Simulation summary

Within r2SCAN+rVV10, Cd3O2S [Cc] is found to have a G of 14 GPa and a modulus of elasticity in tension of 40 GPa.

Within DFT-r2SCAN, Sr<sub>3</sub>Sn<sub>2</sub>O<sub>7</sub> [I4/mmm] is found to have a G of 82 GPa and a modulus of elasticity in tension of 206 GPa.

Within DFT-r2SCAN, AgInSiS4 [I-4] is found to have a G of 15 GPa and a modulus of elasticity in tension of 39 GPa.

LiGe<sub>3</sub>P<sub>3</sub> [Pbam] was studied in DFT-r2SCAN, where its G equals 24 GPa and its modulus of elasticity in tension equals 60 GPa.

Within r2SCAN+rVV10, Cs2AgNbSe4 [Fddd] is found to have a G of 7 GPa and a modulus of elasticity in tension of 18 GPa.

Within DFT-r2SCAN, monoclinic Nb6C5 [C2/m] is found to have a G of 176 GPa and a modulus of elasticity in tension of 435 GPa.

Within r2SCAN+rVV10, Bi(N3)3 [R-3] is found to have a G of 14 GPa and a modulus of elasticity in tension of 36 GPa.

Li<sub>3</sub>MnCr<sub>2</sub>O<sub>6</sub> [P-1] was studied in DFT-r2SCAN, where its G equals 76 GPa and its modulus of elasticity in tension equals 190 GPa.

K<sub>4</sub>BaTa<sub>6</sub>Si<sub>4</sub>O<sub>26</sub> [Amm2] was studied in DFT-r2SCAN, where its G equals 84 GPa and its modulus of elasticity in tension equals 205 GPa.

Within r2SCAN+rVV10, GdRhTe [F-43m] is found to have a G of 47 GPa and a modulus of elasticity in tension of 124 GPa.

Within DFT-r2SCAN, TaMo2 [I4/mmm] is found to have a G of 116 GPa and a modulus of elasticity in tension of 302 GPa.

Within DFT-r2SCAN, Cu<sub>2</sub>NiO<sub>4</sub> [C2/c] is found to have a G of 64 GPa and a modulus of elasticity in tension of 168 GPa.

Sr8Hg7BeS16 [P-1] was studied in DFT-r2SCAN, where its G equals 7 GPa and its modulus of elasticity in tension equals 19 GPa.

Within DFT-r2SCAN, Ho<sub>2</sub>Ni<sub>3</sub>Si<sub>5</sub> [Ibam] is found to have a G of 84 GPa and a modulus of elasticity in tension of 212 GPa.

Within DFT-r2SCAN, BaRh2Ge4S6 [Pbca] is found to have a G of 49 GPa and a modulus of elasticity in tension of 123 GPa.

zircon-type YCrO<sub>4</sub> was studied in r2SCAN+U, where its G equals 50 GPa and its modulus of elasticity in tension equals 134 GPa.

Ho<sub>6</sub>NpO<sub>12</sub> [R-3] was studied in DFT-r2SCAN, where its G equals 66 GPa and its modulus of elasticity in tension equals 173 GPa.

Within r2SCAN+U, Ca<sub>2</sub>CoTeO<sub>6</sub> [P2<sub>1</sub>/c] is found to have a G of 67 GPa and a modulus of elasticity in tension of 176 GPa.

MgScAlO<sub>4</sub> [R3m] was studied in DFT-r2SCAN, where its G equals 81 GPa and its modulus of elasticity in tension equals 211 GPa.

Within DFT-r2SCAN, La2Pd12Si7 [P-3] is found to have a G of 57 GPa and a modulus of elasticity in tension of 152 GPa.

ThCr<sub>2</sub>Ge<sub>2</sub>C [P4/mmm] was studied in DFT-r2SCAN, where its G equals 93 GPa and its modulus of elasticity in tension equals 226 GPa.

Within DFT-r2SCAN, La<sub>4</sub>Ge<sub>3</sub>Sb [Cmmm] is found to have a G of 18 GPa and a modulus of elasticity in tension of 49 GPa.

Dy3AsSe2 [Immm] was studied in r2SCAN+rVV10, where its G equals 51 GPa and its modulus of elasticity in tension equals 129 GPa.

SrCoOS [P6<sub>3</sub>mc] was studied in r2SCAN+rVV10, where its G equals 35 GPa and its modulus of elasticity in tension equals 92 GPa.